DFT results

MACE-MPA-0 (machine-learned potential) gives K2BiNbO6 in Pmm2 a cell volume per atom of 15 A^3/atom.

DFT-LDA predicts that zirconium diselenide (ZrSe2) in #164 (at 2 GPa) has a cell volume per atom of 22 A^3/atom.